DFT results

With rev-vdW-DF2, we obtain for SiS2-type BeCl2 a lowest ω_opt(Γ) (< 0 if imaginary) of 78.04 1/cm.